Simulation summary

Crystal & Symmetry & Theory & Result \\
\hline
ZrNH & F-43m & diffusion Monte Carlo on cohesion (with LDA's fixed nodes, against r2SCAN+rVV10) & diffusion Monte Carlo correction to the cohesive energy 0.04 eV atom⁻¹; reduction in cohesive energy by diffusion Monte Carlo -0.04 eV atom⁻¹ \\
NaSbTe2 & R-3m & diffusion Monte Carlo on cohesion (with LDA's fixed nodes, against r2SCAN) & diffusion Monte Carlo correction to the cohesive energy 0.02 eV atom⁻¹ \\
La4O8S2 & C2 & diffusion Monte Carlo on cohesion (with LDA's fixed nodes, against r2SCAN) & diffusion Monte Carlo correction to the cohesive energy -0.05 eV atom⁻¹ \\
lithium scandium telluride LiScTe2 & P-3m1 & diffusion Monte Carlo on cohesion (with LDA's fixed nodes, against r2SCAN) & diffusion Monte Carlo correction to the cohesive energy -0.02 eV atom⁻¹ \\
B4C (tetraboron carbide) & Cm & diffusion Monte Carlo on cohesion (with LDA's fixed nodes, against r2SCAN+rVV10) & diffusion Monte Carlo correction to the cohesive energy -0.25 eV atom⁻¹ \\
Cs3As2Br9 (cesium arsenic bromide) & P-3m1 & diffusion Monte Carlo on cohesion (with LDA's fixed nodes, against r2SCAN+rVV10) & diffusion Monte Carlo correction to the cohesive energy -0.12 eV atom⁻¹ \\
calcium aluminum arsenide Ca3Al2As4 & C2/c & diffusion Monte Carlo on cohesion (with LDA's fixed nodes, against r2SCAN+rVV10) & diffusion Monte Carlo correction to the cohesive energy -0.33 eV atom⁻¹ \\
Ca4SbPO & I4mm & diffusion Monte Carlo on cohesion (with LDA's fixed nodes, against r2SCAN+rVV10) & diffusion Monte Carlo correction to the cohesive energy -0.47 eV atom⁻¹ \\
orthorhombic perovskite yttrium orthoscandate & - & diffusion Monte Carlo on cohesion (with LDA's fixed nodes, against r2SCAN) & diffusion Monte Carlo correction to the cohesive energy 0.07 eV atom⁻¹ \\
LiCaBO3 & P-1 & diffusion Monte Carlo on cohesion (with LDA's fixed nodes, against r2SCAN) & diffusion Monte Carlo correction to the cohesive energy -0.07 eV atom⁻¹ \\